Relaxed structures from a DFT study of Ir on Si's site at the 90° Shockley partial in Si (Fd-3m)

They can include metastable forms and reference structures, such as a clean host or a free molecule. Learned potentials proposed many of the starting structures, and made any amorphous part.

The defect in the dipole's cell (IrSi575, charge -1), relaxed in r2SCAN:
576
Lattice="18.8433 -18.9121 -0.0004 21.0148 18.9121 -0.0003 0 0 15.3992" pbc="T T T"
Si 16.447 -12.998 0.042
Si 23.08 -12.993 0.043
Si 18.663 -12.208 0.036
Si 25.253 -12.159 0.037
Si 11.926 -9.859 0.028
Si 7.474 -6.659 0.049
Si 9.705 -5.79 0.044
Si 30.713 5.774 0.039
Si 32.941 6.65 0.044
Si 26.255 9.054 0
Si 28.495 9.853 0.029
Si 15.144 12.215 0.004
Si 21.75 12.212 0.035
Si 17.331 13.009 0.034
Si 23.966 12.998 0.045
Si 21.004 -16.154 0.097
Si 16.539 -15.359 0.081
Si 9.696 -3.373 0.066
Si 31.764 -2.861 0.117
Si 5.065 -2.749 0.105
Si 35.339 2.745 0.089
Si 8.649 2.899 0.127
Si 30.716 3.35 0.052
Si 4.337 3.566 0.099
Si 17.227 15.359 0.084
Si 23.868 15.358 0.087
Si 19.406 16.163 0.089
Si 37.904 -0.395 0.163
Si 2.479 0.401 0.186
Si 35.624 0.385 0.204
Si 4.738 -0.393 0.257
Si 31.301 -0.589 0.541
Si 9.094 0.62 0.53
Si 11.364 0.631 1.423
Si 29.048 -0.617 1.488
Si 15.75 -0.394 1.691
Si 24.651 0.405 1.732
Si 26.427 -3.592 1.819
Si 13.15 -3.474 1.822
Si 19.895 -3.542 1.834
Si 28.64 -2.904 1.803
Si 15.451 -2.74 1.819
Si 22.128 -2.737 1.829
Si 22.399 -0.387 1.776
Si 18.014 0.398 1.756
Si 18.287 2.749 1.816
Si 24.967 2.75 1.833
Si 11.778 2.913 1.783
Si 20.525 3.549 1.829
Si 27.266 3.487 1.842
Si 13.992 3.601 1.802
Si 14.053 5.94 1.841
Si 15.291 -9.843 1.926
Si 21.943 -9.847 1.918
Si 28.52 -9.798 1.868
Si 17.522 -9.058 1.916
Si 24.139 -9.04 1.91
Si 30.737 -6.79 1.868
Si 17.556 -6.694 1.876
Si 24.16 -6.697 1.872
Si 13.084 -5.856 1.877
Si 19.788 -5.902 1.87
Si 26.365 -5.928 1.852
Si 20.631 5.909 1.867
Si 27.334 5.864 1.889
Si 16.255 6.718 1.859
Si 22.865 6.698 1.877
Si 9.685 6.799 1.862
Si 16.272 9.066 1.892
Si 22.896 9.062 1.916
Si 11.904 9.808 1.87
Si 25.129 9.846 1.929
Si 18.474 9.857 1.912
Si 17.685 -16.146 2.013
Si 19.884 -15.354 2.012
Si 13.087 -13.024 1.975
Si 19.781 -12.997 1.967
Si 15.313 -12.214 1.962
Si 21.979 -12.202 1.962
Si 10.813 -9.03 1.954
Si 10.826 -6.624 1.957
Si 32.912 -5.97 1.959
Si 6.317 -5.889 1.979
Si 32.846 -3.639 2.021
Si 6.245 -3.516 2.017
Si 34.979 -2.758 2.025
Si 8.466 -2.65 2.027
Si 31.952 2.652 2.019
Si 5.438 2.768 2.034
Si 34.173 3.516 2.007
Si 7.567 3.66 2.04
Si 7.507 5.992 1.968
Si 29.595 6.621 1.954
Si 29.609 9.027 1.955
Si 18.433 12.211 1.952
Si 25.104 12.217 1.964
Si 20.632 13.005 1.963
Si 20.527 15.361 2.006
Si 22.726 16.151 2.017
Si 1.397 -0.401 2.096
Si 38.995 0.404 2.081
Si 34.609 -0.412 2.186
Si 5.809 0.421 2.204
Si 8.089 -0.311 2.388
Si 32.33 0.319 2.385
Si 12.379 -0.302 3.419
Si 28.044 0.307 3.472
Si 25.75 -0.397 3.621
Si 14.675 0.409 3.593
Si 29.646 -3.747 3.747
Si 25.423 -2.741 3.735
Si 12.026 -2.645 3.74
Si 19.08 -0.397 3.695
Si 21.333 0.41 3.705
Si 14.999 2.754 3.72
Si 17.221 3.548 3.744
Si 10.774 3.759 3.735
Si 18.636 -9.843 3.846
Si 25.224 -9.825 3.839
Si 14.167 -9.05 3.847
Si 20.851 -9.049 3.838
Si 27.421 -9.049 3.796
Si 14.197 -6.669 3.807
Si 20.883 -6.69 3.799
Si 27.424 -6.73 3.78
Si 29.643 -6.052 3.781
Si 16.451 -5.902 3.796
Si 23.097 -5.887 3.792
Si 16.55 -3.539 3.752
Si 23.201 -3.531 3.754
Si 18.81 -2.749 3.754
Si 28.395 2.654 3.754
Si 21.607 2.761 3.756
Si 23.869 3.549 3.763
Si 17.32 5.908 3.783
Si 23.969 5.912 3.801
Si 10.78 6.063 3.775
Si 12.999 6.741 3.774
Si 19.539 6.7 3.796
Si 26.224 6.679 3.816
Si 13.002 9.06 3.795
Si 19.567 9.059 3.833
Si 15.197 9.84 3.831
Si 21.783 9.85 3.845
Si 21.004 -16.153 3.945
Si 16.552 -15.351 3.933
Si 16.454 -12.991 3.893
Si 23.081 -12.993 3.893
Si 18.668 -12.204 3.887
Si 25.254 -12.159 3.887
Si 11.928 -9.853 3.879
Si 7.474 -6.658 3.899
Si 9.705 -5.789 3.895
Si 9.696 -3.372 3.916
Si 35.356 2.755 3.943
Si 30.728 3.379 3.91
Si 4.337 3.566 3.948
Si 30.716 5.793 3.893
Si 32.947 6.66 3.895
Si 26.253 9.059 3.852
Si 28.494 9.854 3.88
Si 15.167 12.172 3.875
Si 21.749 12.211 3.883
Si 17.341 13.002 3.886
Si 23.966 12.997 3.894
Si 17.241 15.355 3.936
Si 23.868 15.357 3.935
Si 19.418 16.161 3.941
Si 31.774 -2.884 3.965
Si 5.065 -2.749 3.953
Si 37.949 -0.393 4.024
Si 2.48 0.401 4.025
Si 8.647 2.897 3.977
Si 4.738 -0.393 4.1
Si 35.694 0.4 4.077
Si 31.33 -0.607 4.367
Si 9.091 0.618 4.381
Si 29.075 -0.614 5.32
Si 11.362 0.63 5.274
Si 15.748 -0.393 5.546
Si 22.423 -0.385 5.62
Si 18.011 0.399 5.614
Si 24.688 0.403 5.572
Si 11.777 2.912 5.635
Si 28.52 -9.797 5.718
Si 30.738 -6.785 5.716
Si 17.559 -6.691 5.726
Si 24.166 -6.692 5.721
Si 13.084 -5.855 5.728
Si 19.792 -5.899 5.72
Si 26.371 -5.922 5.7
Si 26.436 -3.583 5.665
Si 13.149 -3.473 5.674
Si 19.901 -3.539 5.682
Si 28.653 -2.899 5.651
Si 15.449 -2.74 5.671
Si 22.137 -2.734 5.675
Si 18.285 2.751 5.668
Si 24.977 2.75 5.679
Si 27.278 3.482 5.687
Si 13.992 3.6 5.654
Si 20.523 3.551 5.685
Si 14.053 5.939 5.696
Si 20.629 5.91 5.72
Si 27.338 5.862 5.735
Si 16.257 6.714 5.718
Si 22.864 6.699 5.732
Si 9.685 6.799 5.711
Si 11.903 9.812 5.717
Si 13.092 -13.019 5.825
Si 19.786 -12.993 5.818
Si 15.318 -12.21 5.813
Si 21.983 -12.198 5.812
Si 15.294 -9.84 5.777
Si 21.947 -9.843 5.768
Si 17.525 -9.055 5.766
Si 10.813 -9.028 5.806
Si 24.143 -9.036 5.759
Si 10.826 -6.622 5.808
Si 32.919 -5.981 5.807
Si 6.316 -5.887 5.829
Si 7.507 5.992 5.818
Si 29.598 6.625 5.809
Si 29.609 9.03 5.807
Si 16.275 9.061 5.76
Si 22.895 9.063 5.768
Si 25.128 9.848 5.781
Si 18.476 9.854 5.764
Si 18.438 12.207 5.806
Si 25.103 12.219 5.816
Si 20.637 13.002 5.815
Si 17.697 -16.142 5.864
Si 19.892 -15.349 5.863
Si 32.861 -3.654 5.87
Si 6.243 -3.514 5.867
Si 34.99 -2.762 5.871
Si 8.464 -2.649 5.877
Si 1.423 -0.4 5.947
Si 39.038 0.412 5.934
Si 31.963 2.656 5.865
Si 5.436 2.768 5.885
Si 34.182 3.522 5.857
Si 7.565 3.66 5.889
Si 20.534 15.357 5.859
Si 22.731 16.15 5.868
Si 34.638 -0.411 6.024
Si 5.801 0.42 6.054
Si 8.083 -0.311 6.239
Si 32.362 0.32 6.197
Si 12.375 -0.303 7.27
Si 28.08 0.315 7.328
Si 14.669 0.408 7.444
Si 19.098 -0.396 7.545
Si 25.78 -0.393 7.47
Si 27.422 -9.046 7.645
Si 20.887 -6.688 7.649
Si 27.428 -6.726 7.628
Si 29.646 -6.045 7.629
Si 16.453 -5.901 7.646
Si 23.102 -5.883 7.641
Si 29.662 -3.742 7.597
Si 16.554 -3.537 7.602
Si 23.207 -3.526 7.602
Si 18.817 -2.748 7.604
Si 25.43 -2.735 7.582
Si 12.024 -2.646 7.59
Si 21.361 0.406 7.558
Si 28.408 2.659 7.601
Si 14.998 2.752 7.571
Si 21.616 2.759 7.606
Si 17.22 3.545 7.597
Si 23.879 3.541 7.614
Si 10.773 3.762 7.585
Si 17.322 5.903 7.637
Si 10.78 6.067 7.625
Si 12.998 6.75 7.625
Si 19.538 6.702 7.649
Si 12.999 9.072 7.649
Si 16.458 -12.99 7.743
Si 23.082 -12.992 7.744
Si 18.672 -12.201 7.737
Si 25.254 -12.157 7.737
Si 11.93 -9.854 7.729
Si 18.639 -9.841 7.696
Si 25.226 -9.823 7.689
Si 14.168 -9.05 7.697
Si 20.854 -9.047 7.688
Si 7.473 -6.655 7.749
Si 14.198 -6.668 7.657
Si 9.704 -5.789 7.745
Si 30.722 5.785 7.743
Si 23.973 5.906 7.652
Si 26.228 6.672 7.666
Si 32.949 6.659 7.746
Si 19.568 9.06 7.687
Si 26.254 9.054 7.701
Si 15.192 9.859 7.691
Si 21.784 9.852 7.698
Si 28.493 9.858 7.73
Si 15.156 12.198 7.746
Si 21.75 12.212 7.737
Si 17.341 13.002 7.735
Si 23.966 12.999 7.747
Si 21.004 -16.153 7.798
Si 16.558 -15.349 7.782
Si 9.694 -3.372 7.766
Si 31.795 -2.891 7.806
Si 5.065 -2.749 7.806
Si 35.366 2.754 7.79
Si 8.647 2.899 7.827
Si 30.743 3.367 7.767
Si 4.338 3.567 7.8
Si 17.243 15.35 7.787
Si 23.868 15.359 7.789
Si 19.419 16.16 7.789
Si 37.975 -0.391 7.859
Si 2.478 0.402 7.888
Si 35.737 0.405 7.905
Si 4.737 -0.392 7.958
Si 31.405 -0.605 8.177
Si 9.089 0.62 8.231
Si 11.359 0.63 9.123
Si 29.159 -0.615 9.159
Si 15.748 -0.394 9.393
Si 24.738 0.39 9.443
Si 26.376 -5.914 9.547
Si 26.447 -3.576 9.508
Si 13.149 -3.474 9.523
Si 19.907 -3.539 9.531
Si 28.66 -2.885 9.496
Si 15.45 -2.74 9.52
Si 22.146 -2.734 9.526
Si 22.454 -0.388 9.478
Si 18.012 0.397 9.459
Si 18.288 2.748 9.518
Si 24.989 2.742 9.533
Si 11.776 2.912 9.484
Si 20.526 3.55 9.532
Si 27.289 3.472 9.541
Si 13.99 3.6 9.503
Si 14.052 5.94 9.544
Si 15.292 -9.845 9.626
Si 21.948 -9.843 9.618
Si 28.522 -9.788 9.569
Si 17.524 -9.057 9.616
Si 24.144 -9.033 9.609
Si 30.736 -6.761 9.574
Si 17.56 -6.693 9.575
Si 24.17 -6.689 9.57
Si 13.084 -5.855 9.578
Si 19.793 -5.899 9.569
Si 20.631 5.91 9.569
Si 27.343 5.855 9.585
Si 16.256 6.715 9.566
Si 22.866 6.698 9.58
Si 9.686 6.806 9.562
Si 16.274 9.061 9.607
Si 22.897 9.062 9.618
Si 11.902 9.831 9.571
Si 25.129 9.846 9.63
Si 18.474 9.858 9.616
Si 17.69 -16.146 9.719
Si 19.887 -15.351 9.716
Si 13.089 -13.036 9.673
Si 19.784 -12.995 9.669
Si 15.313 -12.218 9.662
Si 21.982 -12.198 9.663
Si 10.814 -9.028 9.655
Si 10.827 -6.623 9.658
Si 6.317 -5.887 9.68
Si 32.902 -5.92 9.676
Si 6.243 -3.514 9.719
Si 34.984 -2.762 9.711
Si 8.464 -2.649 9.728
Si 31.97 2.584 9.709
Si 5.438 2.77 9.735
Si 34.172 3.498 9.702
Si 7.567 3.663 9.74
Si 7.509 5.996 9.668
Si 29.599 6.629 9.652
Si 29.609 9.032 9.653
Si 18.435 12.211 9.658
Si 25.104 12.218 9.666
Si 20.634 13.005 9.667
Si 20.53 15.361 9.711
Si 22.728 16.152 9.721
Si 32.817 -3.576 9.782
Si 1.405 -0.399 9.808
Si 34.685 -0.409 9.83
Si 39.009 0.406 9.802
Si 5.804 0.422 9.907
Si 8.085 -0.311 10.09
Si 32.423 0.221 10.067
Si 12.376 -0.303 11.118
Si 28.239 0.283 11.227
Si 25.871 -0.414 11.33
Si 14.671 0.408 11.291
Si 25.448 -2.745 11.438
Si 12.025 -2.646 11.439
Si 19.093 -0.398 11.388
Si 21.352 0.406 11.394
Si 14.999 2.752 11.419
Si 17.221 3.545 11.445
Si 10.773 3.762 11.435
Si 18.636 -9.845 11.546
Si 25.232 -9.814 11.538
Si 14.168 -9.051 11.546
Si 20.851 -9.049 11.538
Si 27.429 -9.026 11.494
Si 14.199 -6.669 11.507
Si 20.887 -6.689 11.498
Si 27.439 -6.701 11.479
Si 29.654 -5.987 11.482
Si 16.453 -5.902 11.495
Si 23.103 -5.885 11.491
Si 29.673 -3.665 11.464
Si 16.555 -3.539 11.45
Si 23.218 -3.527 11.452
Si 18.816 -2.749 11.451
Si 28.429 2.651 11.454
Si 21.616 2.758 11.452
Si 23.88 3.542 11.459
Si 17.322 5.903 11.485
Si 23.974 5.906 11.499
Si 10.779 6.067 11.474
Si 12.997 6.748 11.473
Si 19.539 6.702 11.497
Si 26.229 6.672 11.513
Si 12.999 9.069 11.493
Si 19.568 9.061 11.536
Si 15.19 9.858 11.535
Si 21.784 9.852 11.546
Si 21.005 -16.151 11.648
Si 16.542 -15.359 11.635
Si 16.449 -12.998 11.593
Si 23.085 -12.988 11.593
Si 18.664 -12.206 11.587
Si 25.258 -12.15 11.586
Si 11.932 -9.855 11.578
Si 7.474 -6.658 11.599
Si 9.705 -5.789 11.595
Si 9.695 -3.372 11.616
Si 35.346 2.738 11.643
Si 30.743 3.38 11.583
Si 4.339 3.57 11.65
Si 30.723 5.793 11.581
Si 32.95 6.657 11.591
Si 26.255 9.054 11.55
Si 28.495 9.854 11.58
Si 15.152 12.197 11.581
Si 21.75 12.212 11.586
Si 17.334 13.008 11.587
Si 23.966 12.998 11.596
Si 17.232 15.358 11.633
Si 23.867 15.359 11.639
Si 19.411 16.162 11.643
Si 5.064 -2.748 11.656
Si 31.723 -2.578 11.653
Si 37.93 -0.394 11.735
Si 2.478 0.402 11.739
Si 8.648 2.899 11.677
Si 4.736 -0.392 11.808
Si 35.664 0.38 11.789
Ir 31.082 -0.374 11.922
Si 9.091 0.62 12.081
Si 11.362 0.63 12.973
Si 29.088 -0.636 13.216
Si 15.748 -0.395 13.241
Si 22.442 -0.389 13.306
Si 18.012 0.397 13.305
Si 24.718 0.391 13.25
Si 11.777 2.913 13.333
Si 28.52 -9.789 13.415
Si 30.729 -6.768 13.408
Si 17.557 -6.697 13.425
Si 24.156 -6.705 13.422
Si 13.084 -5.856 13.427
Si 19.791 -5.902 13.418
Si 26.357 -5.938 13.404
Si 26.416 -3.61 13.381
Si 13.15 -3.474 13.372
Si 19.904 -3.541 13.378
Si 28.608 -2.906 13.384
Si 15.45 -2.741 13.368
Si 22.143 -2.737 13.371
Si 18.288 2.747 13.366
Si 24.986 2.741 13.375
Si 20.526 3.549 13.379
Si 27.286 3.473 13.382
Si 13.992 3.601 13.352
Si 14.052 5.94 13.392
Si 20.631 5.909 13.417
Si 27.342 5.854 13.432
Si 16.256 6.715 13.414
Si 22.866 6.699 13.427
Si 9.685 6.806 13.41
Si 11.901 9.825 13.413
Si 13.072 -13.05 13.523
Si 19.781 -12.999 13.517
Si 15.301 -12.229 13.512
Si 21.978 -12.203 13.512
Si 15.286 -9.853 13.476
Si 21.941 -9.85 13.467
Si 17.519 -9.063 13.466
Si 10.814 -9.031 13.504
Si 24.136 -9.045 13.459
Si 10.827 -6.625 13.507
Si 6.317 -5.888 13.529
Si 32.883 -5.902 13.482
Si 32.799 -3.545 13.521
Si 31.907 2.595 13.54
Si 7.508 5.995 13.517
Si 29.601 6.618 13.501
Si 29.61 9.025 13.505
Si 16.274 9.062 13.452
Si 22.897 9.062 13.466
Si 25.129 9.846 13.479
Si 18.473 9.859 13.464
Si 18.434 12.213 13.505
Si 25.104 12.217 13.515
Si 20.633 13.004 13.516
Si 17.687 -16.148 13.566
Si 19.884 -15.354 13.564
Si 6.244 -3.515 13.567
Si 34.969 -2.76 13.566
Si 8.465 -2.649 13.577
Si 39.007 0.405 13.649
Si 5.438 2.769 13.585
Si 34.143 3.478 13.551
Si 7.567 3.663 13.589
Si 20.527 15.36 13.56
Si 22.726 16.151 13.57
Si 1.404 -0.401 13.657
Si 34.518 -0.435 13.704
Si 32.153 0.197 13.829
Si 5.805 0.422 13.756
Si 8.086 -0.311 13.939
Si 12.377 -0.303 14.967
Si 27.979 0.311 15.068
Si 14.672 0.407 15.14
Si 19.093 -0.398 15.235
Si 25.715 -0.403 15.197
Si 21.354 0.406 15.237
Si 27.42 -9.05 15.346
Si 20.88 -6.694 15.349
Si 27.423 -6.731 15.331
Si 29.644 -6.056 15.336
Si 16.451 -5.904 15.344
Si 23.093 -5.891 15.342
Si 29.646 -3.756 15.304
Si 16.554 -3.539 15.299
Si 23.192 -3.535 15.308
Si 18.816 -2.75 15.299
Si 25.409 -2.75 15.291
Si 12.026 -2.646 15.289
Si 28.378 2.648 15.317
Si 14.999 2.752 15.268
Si 21.614 2.758 15.3
Si 17.221 3.544 15.293
Si 23.877 3.542 15.304
Si 10.774 3.762 15.284
Si 17.322 5.902 15.333
Si 23.973 5.906 15.347
Si 10.78 6.068 15.322
Si 12.998 6.749 15.32
Si 19.539 6.701 15.345
Si 12.998 9.071 15.339
Si 18.633 -9.848 15.396
Si 25.224 -9.826 15.389
Si 14.165 -9.054 15.396
Si 20.847 -9.053 15.387
Si 14.197 -6.671 15.356
Si 26.228 6.672 15.361
Si 19.568 9.06 15.383
Si 15.186 9.87 15.371
Si 21.784 9.851 15.395
